compound & symmetry & system & observed & functional & remark & ionisation energy [eV] \\
\hline
(101) ThCr2Si2-type BaRu2As2 surface & - & 4.0 Å film & - & PBE & - & 4.2 \\
(010) Al2B2N3P surface & Cm & 6.7 Å film & - & PBE+D3 & - & 4.9 \\
(010) KHS surface & P2_1/m & 9.7 Å film & - & PBEsol & - & 4.9 \\
(100) InGaAlSb3 surface & Imm2 & 4.4 Å film & - & PBEsol & - & 4.9 \\
(010) GaAl3As4 surface & Cm & 8.0 Å film & - & HSE06@PBE & - & 5.8 \\
(100) rutile SnO2 surface & - & 9.7 Å film & SnO2 (P42/mnm): ionisation energy 7.9 eV (valence band maximum relative to vacuum) & r²SCAN & - & 8.4 \\
(100) CdHgS2 surface & Pmn2_1 & 6.2 Å film & - & LDA & - & 6.1 \\
In2AsSb & P3m1 & (11-20) surface, 9.0 Å film & - & PBE & - & 4.9 \\
(010) InGaAlAs3 surface & Imm2 & 4.1 Å film & - & PBEsol & - & 5.2 \\
(11-20) GeSnSTe surface & R3m & 4.2 Å film & - & LDA & - & 5.1 \\
3R-MoSSe & R3m & sheet, 2 layers & - & LDA & doubtful & 6.0 \\
SnF4 & I4/mmm & nanosheet, 1 layer & - & r2SCAN+D3(BJ) & - & 11.2 \\
(010) Ba2LaNbO6 surface & C2/m & 12.1 Å film & - & PBEsol & - & 5.0 \\
(0001) β-Si3N4 surface & - & 5.9 Å film & - & PBE0@PBE & - & 7.4 \\
(010) Na2S surface & Pnma & 10.8 Å film & - & PBEsol & - & 4.1 \\
MoSeTe & P-3m1 & sheet, 3 layers & - & HSE06@PBE & doubtful & 4.3 \\